DFT (r2SCAN) run on β-MoNi4 finished: formation energy = -0.04 eV/atom